Calculated properties

Crystal & Symmetry & System & Theory & Largest shift of a host atom [Å] \\
\hline
Au2Al & I41/amd & neutral H interstitial, 30-atom cell & r²SCAN & 0.099 \\
AsNbO$_{4}$ & P-1, No. 2 & neutral native niobium interstitial (Nb$_\text{i}$), 36-atom cell & r²SCAN+D3(BJ) & 1.286 \\
AlGa$_{5}$N$_{5}$As & P3m1, No. 156 & neutral native aluminum interstitial (Al$_\text{i}$), 48-atom cell & GGA-PBEsol & 1.932 \\
Ga$_{2}$ScLa & Fm-3m, No. 225 & neutral hydrogen interstitial defect (H$_\text{i}$), 32-atom cell & r²SCAN & 0.208 \\